a free-standing (011) film of 8 cation layers cut from polar orthorhombic (Pca21) Hf0.5Zr0.5O2, polar axis c, Hf and Zr in alternate planes, 1×2 cell, with 3 × (F⁻ added on the positive face and O replaced by F on the negative face) per 75 Å² cell by r2SCAN+rVV10 (remark: not checked against measurements; the k-mesh can miss a band edge) -> electron affinity (from the bulk band edge, polarization's positive face) 2.57 eV, electron affinity (from the bulk band edge, polarization's negative face) 2.58 eV
free-standing α-Al₂O₃ in the corundum structure (R3̄c, (112̄0) slab, thickness = 4 cation layers), pristine surface, indexed using lattice parameters 4.8, 4.8 and 13.0 Å by one-shot HSE06 on r2SCAN+rVV10 orbitals and geometries (remark: not checked against measurements; the k-mesh can miss a band edge) -> electron affinity (from the bulk band edge, mean of both faces) 1.56 eV
a free-standing (110) film of 6 cation layers cut from α-PbO2-type (Pbcn) TiO2, indexed on a 4.5 × 5.5 × 4.9 Å cell, bare by one-shot HSE06 on r2SCAN+rVV10 orbitals and geometries (remark: not checked against measurements; one-shot gaps come out too wide in this compound; the k-mesh can miss a band edge) -> electron affinity (mean of both faces) 3.58 eV, theoretical band gap (counting any surface states) 4.61 eV
a free-standing (111) film of 8 cation layers cut from monoclinic (P21/c) HfO2, bare by one-shot HSE06 on r2SCAN+rVV10 orbitals and geometries (remark: not checked against measurements; the k-mesh can miss a band edge) -> electron affinity (from the bulk band edge, mean of both faces) 2.38 eV
a free-standing (-101) film of 7 cation layers cut from monoclinic (P21/c) ZrO2, bare by HSE06 on r2SCAN+rVV10 geometries (remark: not checked against measurements; the k-mesh can miss a band edge) -> electron affinity (from the bulk band edge, mean of both faces) 2.12 eV
free-standing (001) nanosheet of β-Ga₂O₃ (C2/m) containing 6 layers of cations, ε_∥ = +2% (biaxial), both faces clean, (hkl) in the 12.2 × 3.0 × 5.8 Å setting by one-shot HSE06 on r2SCAN+rVV10 orbitals and geometries (remark: not checked against measurements; the k-mesh can miss a band edge) -> electron affinity (from the bulk band edge, mean of both faces) 6.33 eV